Simulation summary

Formula, System, Functional, Remark, C_Q(¹⁷O) [MHz]
a-InGaZnO4 model prepared by cooling at 3 K/ps, "O atom (bonded to 1 In, 1 Ga and 2 Zn; 2.72 Å from the defect) at interstitial H (charge -1; as H on metal; nearest metals In at 1.9 Å, In at 2.0 Å, Ga at 2.7 Å, Ga at 2.8 Å and Zn at 3.0 Å)", HSE06 on r2SCAN geometries, such values missed their lab check; a learned potential made the glass; usually not the lowest form at this charge, -3.60